Relaxed structures from a DFT study of one N2 molecule in amorphous Zr2Al2O7

They can include metastable forms, forms that only their symmetry keeps from distorting, and reference structures, such as a clean host or a free molecule. Many lattices were held, and may come from another functional. Learned potentials proposed many of the starting structures, and made any amorphous part.

A cell of the film with one added N2 (20 Al, 2 N, 70 O and 20 Zr atoms), relaxed in r2SCAN+rVV10:
112
Lattice="10.8257 0.3642 -0.146 0.3606 10.7993 0.1118 -0.1479 0.1158 10.9302" pbc="T T T"
O 6.569 4.759 0.048
O 8.537 6.371 0.075
O 3.415 7.183 0.341
Zr 4.851 8.823 0.322
Al 7.607 10.19 0.265
Al 10.691 2.236 0.428
O 10.871 4.094 0.414
O 4.137 10.742 0.356
O 1.693 1.846 0.502
O 6.93 1.01 0.603
Zr 7.355 2.857 0.665
O 3.469 4.195 0.973
O 9.168 9.597 1.047
Al 4.207 2.572 1.134
O 10.789 0.397 1.238
O 9.186 2.439 1.417
O 6.63 9.063 1.377
Zr 2.048 0.095 1.471
O 1.42 5.822 1.456
Al 7.52 5.834 1.499
O 5.825 6.467 1.733
O 5.671 2.96 2.014
Zr 1.589 3.797 1.987
Al 2.448 7.269 1.953
O 3.483 8.905 2.244
O 7.75 4.269 2.361
O 0.95 8.158 2.423
O 3.185 1.959 2.47
O 8.326 7.044 2.741
Zr 10.354 9.783 2.79
Al 7.352 8.527 2.895
N 5.247 10.869 2.934
N 5.867 0.563 3.002
O 0.607 2.234 2.99
O 10.553 5.098 2.972
Zr 9.491 3.334 3.32
O 3.579 6.533 3.287
Al 5.332 6.524 3.425
Al 6.296 3.408 3.608
O 1.918 10.548 3.616
O 8.287 9.791 3.676
O 9.858 0.633 3.882
O 2.583 4.198 3.894
Al 3.033 9.224 3.989
Al 3.246 2.567 4.136
O 6.059 8.067 4.08
Zr 9.797 6.495 4.218
O 6.049 5.115 4.262
O 7.586 2.364 4.409
Al 0.716 1.004 4.567
O 10.389 8.556 4.631
O 4.918 2.62 4.655
O 8.766 4.844 4.742
O 2.274 7.929 4.952
Zr 8.209 0.371 5.057
O 10.396 2.678 5.067
Zr 2.704 5.87 5.102
O 4.11 9.796 5.162
O 2.213 1.893 5.393
Al 5.674 9.256 5.423
O 0.712 5.88 5.625
O 6.585 10.776 5.692
O 8.302 7.034 5.898
Zr 7.272 5.276 6.046
O 1.043 10.516 6.16
O 4.489 6.146 6.326
Zr 0.865 8.474 6.31
Zr 5.549 1.9 6.518
Al 9.977 3.085 6.646
O 8.788 9.787 6.716
O 2.605 4.529 6.8
O 5.912 3.911 6.855
Al 2.191 2.659 7.036
O 8.588 3.991 7.075
O 5.898 8.563 7.056
Al 8.876 8.08 7.182
O 9.785 1.506 7.387
Al 4.322 4.521 7.409
O 10.532 7.594 7.404
O 7.27 1.364 7.517
O 0.587 3.388 7.509
O 2.342 7.38 7.601
Al 0.507 0.28 7.745
O 3.914 2.705 7.651
O 4.859 0.391 7.755
Zr 0.771 5.444 7.794
Zr 4.5 7.452 8.021
Zr 7.042 10.148 8.115
O 1.941 1.199 8.187
O 7.234 5.794 8.293
O 0.669 9.499 8.556
Al 8.398 4.548 8.724
O 8.023 8.289 8.702
Al 8.631 1.564 8.806
O 9.919 5.415 8.94
O 4.26 5.495 8.887
O 3.714 8.942 9.225
Zr 3.719 0.967 9.303
O 8.062 3.084 9.613
O 1.44 5.947 9.613
Al 7.343 6.969 9.617
Zr 1.814 8.056 9.611
O 8.532 10.738 9.598
O 10.144 1.466 9.853
O 5.638 7.359 9.965
O 6.122 10.003 9.969
O 4.465 2.442 10.366
O 10.759 8.186 10.37
Zr 10.456 10.224 10.563
Zr 10.579 6.184 10.793
Zr 4.564 5.565 10.918
O 1.718 9.674 10.936

A cell of the film with one added N2 (20 Al, 2 N, 70 O and 20 Zr atoms), relaxed in r2SCAN+rVV10:
112
Lattice="10.8257 0.3642 -0.146 0.3606 10.7993 0.1118 -0.1479 0.1158 10.9302" pbc="T T T"
O 4.266 10.792 0.129
O 6.789 1.101 0.18
O 6.264 4.753 0.253
O 1.77 8.717 0.344
Zr 4.902 8.771 0.28
Al 7.527 10.218 0.287
O 1.652 1.752 0.524
O 10.732 4.101 0.634
O 3.713 6.892 0.635
Zr 7.346 2.857 0.671
Al 10.668 2.203 0.835
O 9.091 9.666 1.046
Al 7.378 5.773 1.21
Al 4.198 2.54 1.278
O 3.347 4.116 1.301
O 1.231 6.004 1.412
O 6.519 9.345 1.512
Al 2.297 7.494 1.616
O 0.458 10.566 1.602
Zr 2.549 10.819 1.569
O 8.999 2.208 1.659
O 3.665 9.053 2.041
O 5.739 2.838 2.086
O 8.04 4.451 2.061
O 6.422 6.899 2.102
Zr 1.5 4.074 2.305
O 3.468 1.432 2.403
O 8.96 7.625 2.812
Zr 10.279 9.492 2.827
O 0.475 2.22 2.896
Al 7.328 8.492 2.853
O 1.382 8.227 2.981
O 10.628 5.088 3.245
Zr 9.346 3.447 3.291
Al 5.479 6.573 3.548
O 3.808 7.052 3.563
O 8.12 9.933 3.667
O 2.249 10.684 3.653
Al 5.949 3.15 3.79
Al 3.088 8.968 3.791
O 2.511 4.665 3.893
O 10.321 11.159 3.858
Al 3.429 0.997 4.138
O 5.9 4.947 4.173
Zr 9.814 6.584 4.341
O 6.308 7.997 4.337
Al 0.628 0.966 4.422
O 7.436 2.321 4.377
O 8.561 4.949 4.6
O 4.412 10.089 4.566
O 4.772 2.133 4.701
O 10.365 8.636 4.792
Zr 8.28 0.413 4.943
O 10.007 2.355 5.024
O 2.149 1.845 5.13
Zr 2.814 6.115 5.156
O 2.63 8.277 5.369
Al 5.742 9.333 5.392
O 0.786 6.161 5.647
O 6.653 10.783 5.873
Zr 7.175 5.355 5.983
O 8.488 6.982 5.995
O 0.985 10.604 6.062
O 4.709 6.13 6.315
Zr 0.933 8.552 6.333
Zr 5.646 1.857 6.583
Al 2.196 2.783 6.634
Al 9.867 3.06 6.58
O 5.938 3.863 6.687
O 2.661 4.578 6.657
O 8.879 9.864 6.696
O 0.535 3.533 6.954
O 8.514 4.036 6.956
Al 9.041 8.164 7.144
O 5.663 8.703 7.063
Al 4.374 4.526 7.241
O 3.93 2.757 7.504
Al 0.533 0.395 7.592
O 7.348 1.419 7.612
O 2.365 7.147 7.574
O 10.669 7.652 7.563
O 9.904 1.707 7.693
Zr 0.82 5.423 7.674
O 1.893 1.499 7.884
O 4.94 0.51 8.025
Zr 4.476 7.402 8.073
Zr 7.119 10.14 8.105
O 7.148 5.785 8.22
O 0.743 9.545 8.367
O 8.006 8.26 8.518
Al 8.368 4.587 8.609
O 9.961 5.305 8.827
O 4.177 5.358 8.766
Al 8.598 1.632 8.977
Zr 3.67 1.435 9.207
Zr 1.532 7.893 9.429
O 3.522 8.62 9.355
Al 7.271 7.032 9.471
O 8.599 10.678 9.539
O 7.973 3.24 9.623
O 1.425 5.823 9.638
N 2.48 10.766 9.616
O 5.575 7.201 9.931
O 6.311 9.632 9.954
O 10.459 8.11 10.206
N 1.538 10.915 10.222
O 9.824 1.528 10.29
O 4.299 2.876 10.436
Zr 10.358 10.214 10.63
Zr 10.467 6.075 10.721
Zr 4.24 5.281 10.761
O 8.276 6.447 10.823

A cell of the film with one added N2 (20 Al, 2 N, 70 O and 20 Zr atoms), relaxed in r2SCAN+rVV10:
112
Lattice="10.8257 0.3642 -0.146 0.3606 10.7993 0.1118 -0.1479 0.1158 10.9302" pbc="T T T"
O 8.416 6.317 -0.042
O 1.822 1.536 0.167
O 6.244 4.726 0.303
Zr 4.9 8.693 0.334
O 1.778 8.925 0.3
O 6.722 1.085 0.36
Al 7.506 10.217 0.385
O 10.937 4.087 0.492
Al 10.802 2.224 0.646
Zr 7.326 2.85 0.709
O 3.648 6.878 0.683
O 9.1 9.706 1.074
Al 7.35 5.758 1.261
Al 4.229 2.571 1.399
O 3.343 4.12 1.395
O 1.213 6.071 1.417
O 9.117 2.283 1.475
O 0.456 10.704 1.54
Zr 2.535 10.783 1.523
Al 2.223 7.594 1.567
O 6.48 9.343 1.607
O 8.028 4.434 2.097
O 3.598 9.006 2.057
O 5.755 2.869 2.192
O 6.376 6.873 2.155
O 3.483 1.372 2.406
Zr 1.491 4.172 2.355
O 0.594 2.263 2.778
Zr 10.226 9.559 2.847
O 8.917 7.665 2.858
O 1.247 8.312 2.876
Al 7.288 8.483 2.929
Zr 9.394 3.41 3.225
O 10.562 5.13 3.171
Al 5.469 6.537 3.625
O 3.826 7.08 3.686
O 2.241 10.685 3.719
O 9.919 0.441 3.804
Al 3.105 8.974 3.803
O 8.042 9.949 3.763
Al 5.984 3.108 3.898
O 2.475 4.702 3.977
Al 3.439 0.972 4.171
O 5.909 4.919 4.253
O 7.527 2.305 4.369
Zr 9.769 6.586 4.369
O 6.335 7.934 4.43
Al 0.649 0.979 4.498
O 4.458 10.028 4.531
O 8.571 4.929 4.647
O 4.793 2.081 4.773
O 10.323 8.681 4.811
Zr 8.219 0.395 5.04
O 10.185 2.549 4.953
Zr 2.764 6.15 5.239
O 2.396 8.248 5.241
O 2.171 1.794 5.269
Al 5.756 9.296 5.453
O 0.688 6.141 5.689
Zr 7.144 5.348 6.031
O 6.568 10.777 6.008
O 8.502 6.96 6.081
O 0.856 10.687 6.243
Zr 0.848 8.657 6.345
O 4.656 6.098 6.372
Al 9.807 3.154 6.503
O 2.58 4.601 6.738
Zr 5.522 1.837 6.774
Al 2.106 2.775 6.78
O 5.867 3.841 6.761
O 8.844 9.866 6.775
N 3.314 10.002 6.936
O 8.44 4.057 7.002
O 0.462 3.571 7.064
O 5.674 8.655 7.135
Al 9.008 8.172 7.227
Al 4.289 4.477 7.302
O 9.715 1.755 7.534
O 2.364 7.24 7.549
O 7.293 1.429 7.629
O 3.783 2.723 7.606
O 10.689 7.804 7.627
Zr 0.763 5.473 7.699
Al 0.372 0.505 7.82
N 3.32 10.364 7.992
Zr 4.501 7.316 8.136
O 1.682 1.604 8.166
Zr 7.057 10.17 8.224
O 7.088 5.807 8.281
O 4.99 0.638 8.367
O 8.01 8.28 8.619
Al 8.323 4.609 8.657
O 0.708 9.752 8.739
O 4.138 5.317 8.831
O 9.881 5.416 8.825
Al 8.582 1.66 8.941
Zr 1.537 7.962 9.439
O 3.536 8.484 9.445
Zr 3.33 1.42 9.502
Al 7.264 7.048 9.55
O 1.4 5.876 9.629
O 8.537 10.769 9.628
O 7.996 3.229 9.671
O 10.055 1.515 10.039
O 5.566 7.132 10.033
O 6.33 9.541 10.07
O 10.496 8.138 10.291
O 4.261 2.853 10.547
Zr 10.395 10.262 10.615
Zr 10.47 6.111 10.73
Zr 4.218 5.266 10.823
O 3.938 10.705 10.945

A cell of the film (20 Al, 70 O and 20 Zr atoms), relaxed in r2SCAN+rVV10:
110
Lattice="10.8257 0.3642 -0.146 0.3606 10.7993 0.1118 -0.1479 0.1158 10.9302" pbc="T T T"
O 1.805 1.595 0.153
O 6.375 4.766 0.216
Zr 4.9 8.781 0.249
O 4.368 10.893 0.211
Al 7.552 10.256 0.32
O 3.473 7.047 0.353
O 6.54 1.083 0.508
O 10.933 4.101 0.485
Al 10.81 2.239 0.578
Zr 7.396 2.933 0.686
O 9.123 9.72 1.042
Al 4.852 1.623 1.087
Al 7.432 5.813 1.234
O 3.323 4.319 1.278
O 9.124 2.282 1.414
O 1.265 6.029 1.542
O 6.514 9.319 1.507
O 0.408 10.712 1.542
Zr 2.515 10.838 1.486
Al 2.542 7.281 1.917
O 5.796 2.829 2.086
O 8.07 4.447 2.058
O 6.338 6.851 2.08
O 3.651 9 2.078
Zr 1.606 4.051 2.272
O 3.654 1.27 2.363
O 0.593 2.219 2.735
O 8.87 7.6 2.819
O 1.362 8.368 2.807
Zr 10.252 9.567 2.809
Al 7.248 8.465 2.874
O 10.611 5.098 3.148
Zr 9.458 3.407 3.207
O 3.678 6.724 3.307
Al 5.408 6.499 3.528
O 2.188 10.778 3.636
O 8.043 9.903 3.698
O 9.893 0.44 3.793
Al 5.973 3.11 3.793
Al 2.951 9.151 3.801
O 2.474 4.46 3.998
Al 3.436 1.057 4.134
O 5.935 4.919 4.201
O 7.518 2.306 4.317
Zr 9.792 6.561 4.314
O 6.113 8.007 4.284
Al 0.644 0.967 4.49
O 8.633 4.875 4.64
O 4.3 10.12 4.638
O 4.787 2.146 4.739
O 10.398 8.629 4.742
O 10.247 2.566 4.947
Zr 8.162 0.378 4.972
Zr 2.747 5.992 5.139
O 2.17 1.811 5.246
O 2.555 8.156 5.215
Al 5.652 9.338 5.406
O 0.751 6.115 5.657
O 8.35 6.999 5.925
O 6.534 10.807 5.911
Zr 7.185 5.269 5.99
O 0.985 10.542 6.12
O 4.606 6.123 6.31
Zr 0.926 8.505 6.374
Al 9.881 3.095 6.527
Zr 5.456 1.835 6.728
O 2.577 4.593 6.721
O 8.772 9.865 6.706
Al 2.115 2.743 6.779
O 5.846 3.846 6.758
O 8.502 3.999 7.007
Al 8.917 8.158 7.112
O 5.68 8.672 7.061
O 0.503 3.513 7.2
Al 4.284 4.523 7.3
O 9.746 1.597 7.432
O 10.547 7.654 7.485
Al 0.436 0.325 7.681
O 7.211 1.42 7.652
O 3.766 2.776 7.657
O 2.331 7.28 7.663
Zr 0.773 5.49 7.769
O 1.776 1.374 8.037
Zr 4.497 7.392 8.086
O 4.769 0.515 8.157
Zr 7.005 10.172 8.164
O 7.159 5.785 8.252
O 0.72 9.548 8.541
O 7.991 8.302 8.572
Al 8.379 4.587 8.654
O 4.143 5.382 8.811
Al 8.613 1.63 8.863
O 9.918 5.394 8.892
O 3.695 8.83 9.253
Zr 3.329 1.424 9.415
Al 7.295 7.034 9.509
O 8.018 3.182 9.636
Zr 1.792 8.013 9.64
O 1.417 5.887 9.671
O 8.502 10.816 9.658
O 10.094 1.529 9.959
O 5.596 7.224 9.971
O 6.304 9.678 10.008
O 10.735 8.213 10.439
O 4.337 2.803 10.495
Zr 10.457 10.293 10.576
Zr 4.274 5.162 10.815
Zr 10.559 6.146 10.783
O 8.337 6.524 10.871
O 1.793 9.593 10.928

A cell of the film with one added N2 (20 Al, 2 N, 70 O and 20 Zr atoms), relaxed in r2SCAN+rVV10:
112
Lattice="10.8683 -0.01 0.0486 -0.01 10.9929 -0.0074 0.0486 -0.0073 10.4312" pbc="T T T"
O 5.622 10.171 0.222
O 3.829 6.194 0.302
Al 2.058 6.786 0.278
O 0.253 7.13 0.302
Zr 7.648 10.055 0.377
Al 2.507 1.326 0.462
O 2.418 8.43 0.927
O 1.966 2.989 1.009
O 10.842 4.582 1.045
O 9.513 9.086 1.104
O 6.888 3.945 1.244
Al 7.269 6.567 1.427
O 4.021 1.175 1.522
Zr 0.681 9.318 1.54
Zr 3.954 9.98 1.476
O 1.829 10.903 1.703
Zr 8.253 2.433 1.776
Al 10.645 6.149 1.843
O 7.717 0.393 1.93
O 1.876 5.907 2.047
O 8.914 6.472 2.006
O 7.186 8.33 1.971
Zr 4.023 6 2.217
O 4.5 8.095 2.255
O 10.213 2.402 2.417
Zr 1.079 3.659 2.597
O 4.517 4.001 2.562
O 6.11 6.027 2.685
Al 4.541 2.202 2.816
O 0.184 7.635 2.942
Al 6.305 4.221 2.962
O 5.36 10.435 2.994
O 6.316 2.17 3.16
Zr 8.973 8.42 3.157
O 10.373 10.047 3.287
O 8.075 3.937 3.443
Al 6.888 0.301 3.555
O 10.661 5.181 3.66
Zr 10.513 0.944 3.842
O 1.377 1.99 3.808
Zr 5.688 8.517 3.786
N 2.695 10.019 3.756
O 8.516 1.361 4.112
O 2.366 4.373 4.228
O 3.504 6.641 4.184
O 7.501 9.604 4.177
Al 9.004 5.159 4.307
Zr 1.424 6.413 4.331
O 3.928 1.954 4.425
O 8.467 6.818 4.558
N 1.96 10.215 4.572
O 5.958 4.205 4.891
Al 2.393 2.735 5.185
Zr 7.396 2.679 5.245
O 6.417 0.681 5.346
O 4.581 9.509 5.27
Zr 4.288 5.207 5.455
O 5.944 7.19 5.491
O 1.406 8.024 5.552
O 10.541 0.362 5.821
O 9.182 8.818 5.825
O 8.726 4.33 5.87
Zr 4.412 0.64 6.018
Al 7.725 7.549 6.042
O 0.726 2.999 6.073
O 2.465 1.262 6.327
O 1.249 5.727 6.316
Zr 0.124 9.374 6.391
O 3.415 3.764 6.472
Zr 7.981 10.531 6.688
O 8.208 1.684 6.807
Al 0.719 1.39 6.884
O 3.756 6.466 6.989
Zr 4.756 8.447 6.982
O 6.892 8.869 7.034
Al 0.864 4.296 7.224
Al 1.883 7.094 7.349
O 5.018 1.954 7.441
O 8.046 6.51 7.528
Al 8.739 4.845 7.565
O 4.59 10.398 7.694
O 0.221 7.782 7.799
O 2.758 8.633 7.806
O 1.113 10.798 7.791
O 9.621 9.972 8.046
Al 3.705 3.158 8.187
O 10.39 1.783 8.274
O 10.316 4.604 8.294
O 7.17 0.066 8.546
O 1.871 3.616 8.516
O 7.58 3.909 8.464
O 5.325 7.36 8.699
Zr 8.227 1.89 8.844
O 4.839 4.447 8.915
Al 4.075 6.07 8.923
Al 7.014 7.091 8.895
Al 2.207 9.897 8.858
O 2.26 6.355 8.979
Al 10.672 0.212 9.213
Zr 5.114 0.69 9.249
O 3.597 2.005 9.516
Zr 10.041 8.224 9.458
O 8.021 8.296 9.636
Zr 0.34 3.221 9.925
Al 6.444 4.083 9.89
O 0.636 9.65 9.855
O 6.476 2.17 9.954
O 3.263 10.653 10.001
O 9.124 0.333 10.14
O 0.912 1.253 10.141
O 6.952 5.934 10.226
O 9.165 2.874 10.435

A cell of the film with one added N2 (20 Al, 2 N, 70 O and 20 Zr atoms), relaxed in r2SCAN+rVV10:
112
Lattice="10.8683 -0.01 0.0486 -0.01 10.9929 -0.0074 0.0486 -0.0073 10.4312" pbc="T T T"
O 9.127 2.965 0.105
Al 2.686 1.536 0.284
O 3.831 6.221 0.311
Al 2.078 6.84 0.262
O 5.703 10.147 0.296
O 0.292 7.129 0.361
Zr 7.763 10.032 0.453
O 2.423 8.465 0.892
O 2.142 3.118 1.012
O 0.022 4.612 1.099
O 9.495 8.986 1.172
O 4.156 1.246 1.319
O 6.981 3.936 1.288
Zr 3.937 9.851 1.399
Al 7.304 6.572 1.454
Zr 0.71 9.295 1.656
Al 10.68 6.182 1.907
O 7.161 8.316 1.913
Zr 8.404 2.376 1.954
O 7.683 0.33 2.069
O 1.917 5.942 2.111
O 8.933 6.448 2.095
Zr 4.015 5.908 2.208
O 4.484 8.025 2.172
O 10.443 2.307 2.345
O 4.622 3.971 2.478
O 2.284 10.485 2.521
Al 4.666 2.204 2.705
Zr 1.163 3.647 2.65
O 6.123 6.066 2.714
Al 6.383 4.271 2.977
O 0.206 7.677 2.984
O 10.199 10.168 3.132
O 5.088 10.452 3.14
O 6.397 2.131 3.219
Zr 8.932 8.447 3.173
O 8.148 4.009 3.445
Al 6.733 0.157 3.59
O 10.748 5.189 3.729
Zr 5.575 8.345 3.784
O 1.506 1.996 3.858
Zr 10.689 0.853 4.031
O 8.827 1.66 4.072
O 7.311 9.405 4.101
O 3.916 1.856 4.241
O 3.647 6.639 4.181
O 2.522 4.373 4.29
Al 9.063 5.228 4.332
Zr 1.509 6.431 4.377
Zr 3.078 10.957 4.526
O 8.518 6.869 4.618
O 6.02 4.285 4.846
O 1.224 10.354 4.86
Zr 7.553 2.681 5.201
O 4.209 9.299 5.163
O 6.899 0.556 5.317
Al 2.532 2.758 5.278
Zr 4.4 5.268 5.509
O 5.96 7.219 5.535
O 1.476 7.959 5.586
O 9.205 8.962 5.803
O 8.785 4.389 5.889
Al 7.759 7.686 6.042
O 10.271 0.47 6.062
O 2.493 1.159 6.185
O 0.844 3.001 6.181
N 5.564 2.168 6.399
O 1.35 5.69 6.364
Zr 0.208 9.436 6.416
O 3.574 3.708 6.575
Zr 8.123 10.672 6.758
Al 0.731 1.389 6.945
O 8.245 1.862 6.94
O 3.861 6.514 7.031
Zr 4.821 8.572 6.98
O 6.906 9.017 6.991
Al 0.773 4.347 7.287
Al 1.918 7.151 7.327
N 5.394 1.774 7.423
O 8.005 6.581 7.516
Al 8.693 4.915 7.574
O 2.794 8.712 7.697
O 0.255 7.789 7.792
O 4.518 10.474 7.868
O 1.214 10.902 7.91
O 9.736 10.02 8.171
O 10.244 4.648 8.343
O 10.488 1.824 8.441
Al 3.507 3.502 8.358
Al 2.797 10.292 8.403
O 7.573 3.982 8.523
O 1.79 3.799 8.649
O 7.214 0.151 8.656
O 5.364 7.512 8.743
Al 4.134 6.229 8.943
Al 7.048 7.161 8.926
Zr 8.308 1.971 8.95
O 4.832 4.549 8.979
O 2.325 6.468 8.967
O 3.642 2.006 9.218
Al 10.788 0.22 9.372
Zr 5.264 0.659 9.459
Zr 10.133 8.29 9.471
O 8.087 8.355 9.61
O 6.434 2.268 9.931
Al 6.496 4.156 9.965
Zr 0.312 3.236 10.074
O 0.539 9.712 10.086
O 3.201 10.737 10.072
O 9.178 0.42 10.292
O 6.95 5.986 10.253
O 1.006 1.275 10.369

A cell of the film with one added N2 (20 Al, 2 N, 70 O and 20 Zr atoms), relaxed in r2SCAN+rVV10:
112
Lattice="10.8683 -0.01 0.0486 -0.01 10.9929 -0.0074 0.0486 -0.0073 10.4312" pbc="T T T"
Al 2.104 6.822 0.193
O 5.656 10.26 0.173
Al 2.697 1.591 0.309
O 3.828 6.136 0.265
O 2.547 8.567 0.32
O 0.353 7.277 0.446
Zr 7.644 10.07 0.388
O 2.071 3.197 0.914
O 0.057 4.661 0.985
O 6.937 3.911 1.207
O 9.463 9.043 1.153
Zr 3.939 10.001 1.44
Al 7.234 6.609 1.454
O 3.889 1.207 1.59
Zr 0.72 9.193 1.638
Zr 8.316 2.404 1.769
O 7.742 0.377 1.948
Al 10.679 6.193 1.903
O 7.126 8.345 1.989
O 1.916 6.084 2.058
O 8.901 6.475 2.066
Zr 4.018 5.936 2.181
O 4.38 8.079 2.201
O 2.148 10.247 2.397
O 10.263 2.438 2.46
O 4.567 3.965 2.522
Zr 1.119 3.674 2.578
O 6.099 6.015 2.695
Al 4.578 2.187 2.825
Al 6.346 4.203 2.926
O 0.154 7.66 3.036
O 5.341 10.433 2.983
O 6.359 2.138 3.144
Zr 8.934 8.462 3.193
O 10.343 10.118 3.208
O 8.115 3.918 3.394
Al 6.894 0.264 3.55
O 10.711 5.202 3.632
O 1.51 1.963 3.677
Zr 5.564 8.493 3.758
Zr 10.616 0.952 3.884
O 8.589 1.327 4.119
O 2.394 4.388 4.153
Al 9.023 5.18 4.235
O 3.58 6.643 4.173
O 7.445 9.564 4.206
Zr 1.486 6.47 4.34
O 4.013 1.973 4.439
O 8.47 6.821 4.566
O 6.015 4.189 4.856
Al 2.458 2.703 5.117
Zr 7.449 2.651 5.214
O 4.441 9.478 5.215
O 6.465 0.648 5.339
Zr 4.391 5.248 5.435
O 5.916 7.174 5.473
O 1.49 8.089 5.571
O 10.757 0.29 5.819
O 8.746 4.322 5.792
O 9.227 8.84 5.816
Zr 4.417 0.562 5.931
O 0.783 2.902 5.975
Al 7.704 7.544 6.021
O 2.529 1.205 6.278
O 1.248 5.736 6.277
O 3.433 3.79 6.388
Zr 0.191 9.358 6.495
Zr 7.992 10.505 6.641
O 8.314 1.675 6.777
Al 0.858 1.325 6.935
O 3.748 6.456 6.971
Zr 4.723 8.451 6.971
O 6.881 8.867 6.993
Al 0.946 4.221 7.101
O 5.055 1.939 7.341
Al 1.906 7.072 7.366
Al 8.765 4.828 7.474
O 7.975 6.472 7.485
O 4.656 10.384 7.65
O 0.283 7.792 7.9
O 2.798 8.595 7.889
O 1.211 10.743 7.944
Al 3.816 3.172 8.059
O 10.37 4.459 8.115
O 9.645 9.954 8.06
O 10.52 1.749 8.313
O 1.928 3.481 8.401
O 7.222 0.081 8.493
O 7.66 3.915 8.474
O 5.297 7.384 8.67
Zr 8.318 1.876 8.815
O 4.924 4.481 8.784
Al 4.088 6.056 8.884
O 2.241 6.221 8.944
Al 6.977 7.096 8.886
Zr 5.192 0.699 9.149
Al 2.248 9.687 9.168
Al 10.792 0.262 9.321
O 3.837 2.184 9.508
Zr 10.006 8.355 9.487
N 9.503 6.131 9.645
O 7.967 8.326 9.619
O 6.561 2.161 9.902
Zr 0.429 3.262 9.888
Al 6.458 4.073 9.857
O 0.574 9.747 10.028
O 3.25 10.865 10.021
O 9.162 0.315 10.142
O 1.002 1.306 10.329
N 9.044 5.317 10.258
O 6.777 5.985 10.27
O 9.294 2.81 10.435

A cell of the film with one added N2 (20 Al, 2 N, 70 O and 20 Zr atoms), relaxed in r2SCAN+rVV10:
112
Lattice="10.8683 -0.01 0.0486 -0.01 10.9929 -0.0074 0.0486 -0.0073 10.4312" pbc="T T T"
O 9.027 2.775 0.051
O 5.638 10.159 0.208
O 3.716 6.211 0.32
O 0.323 7.023 0.251
Al 2.49 1.308 0.444
Al 2.119 7.149 0.432
Zr 7.641 10.004 0.492
O 1.911 3.017 0.892
O 10.672 4.507 1.104
O 6.854 3.885 1.234
O 9.529 9.113 1.244
O 4.111 1.23 1.381
Al 7.248 6.607 1.45
O 2.352 8.511 1.488
Zr 3.961 10.013 1.504
Zr 0.675 9.567 1.73
Al 10.603 6.145 1.79
Zr 8.25 2.431 1.889
O 2.041 10.982 1.87
O 7.697 0.417 1.975
O 8.887 6.477 2.011
O 1.832 5.899 2.08
O 7.198 8.353 2.056
O 4.593 8.071 2.213
Zr 4.004 5.991 2.251
O 10.185 2.429 2.549
Zr 1.057 3.667 2.531
O 4.485 3.992 2.497
O 6.091 6.011 2.682
Al 4.541 2.189 2.755
Al 6.261 4.215 2.939
O 0.118 7.658 2.904
O 5.336 10.467 3.001
O 6.3 2.187 3.183
Zr 9.02 8.468 3.243
O 10.436 10.229 3.445
O 8.005 3.962 3.466
Al 6.872 0.319 3.59
O 1.481 1.965 3.627
O 10.613 5.174 3.679
Zr 5.704 8.513 3.776
Zr 10.567 1.13 4.135
O 8.488 1.389 4.18
O 2.364 4.344 4.197
Zr 1.353 6.398 4.218
O 3.481 6.63 4.194
O 7.498 9.655 4.221
Al 8.943 5.197 4.285
O 3.958 1.936 4.38
O 8.407 6.853 4.556
O 5.843 4.233 4.887
Al 2.392 2.664 5.062
O 4.493 9.512 5.174
Zr 7.308 2.703 5.271
O 6.384 0.675 5.363
O 1.165 7.978 5.375
Zr 4.207 5.216 5.495
O 5.883 7.2 5.508
O 0.533 2.833 5.796
O 9.224 8.839 5.835
Zr 4.339 0.56 5.941
O 8.639 4.377 5.852
O 10.551 0.333 6.023
Al 7.748 7.601 6.064
O 2.399 1.168 6.171
O 1.255 5.656 6.296
O 3.321 3.736 6.449
Zr 0.215 9.436 6.52
Zr 7.998 10.563 6.592
O 8.191 1.757 6.797
Zr 4.713 8.481 6.899
O 6.874 8.941 6.932
Al 0.679 4.131 6.971
Al 1.839 7.228 7.029
Al 0.845 1.456 7.11
O 3.61 6.541 7.085
O 2.509 8.928 7.146
O 4.961 1.908 7.37
Al 8.657 4.847 7.548
O 8.041 6.541 7.544
O 4.562 10.349 7.677
O 0.285 7.694 7.854
O 1.16 10.834 7.999
O 1.572 2.999 8.111
Al 3.734 3.068 8.09
O 9.678 9.853 8.126
O 10.252 4.498 8.169
O 7.118 0.086 8.423
O 10.273 1.684 8.369
O 7.531 3.933 8.497
O 5.401 7.434 8.619
Zr 8.137 1.841 8.839
O 4.747 4.509 8.876
Al 7.047 7.087 8.938
Al 2.269 9.582 8.857
N 2.296 5.395 9.046
Al 4.11 6.282 8.963
Zr 5.07 0.641 9.238
Al 10.653 0.118 9.287
O 2.667 7.781 9.267
O 3.51 1.963 9.438
N 1.416 4.897 9.509
Zr 10.09 8.209 9.51
O 8.059 8.236 9.746
O 6.348 2.179 9.86
Zr 0.168 3.062 9.933
Al 6.372 4.073 9.896
O 0.656 9.584 9.997
O 3.228 10.555 10.006
O 9.04 0.225 10.132
O 0.784 1.155 10.341
O 6.846 5.945 10.271
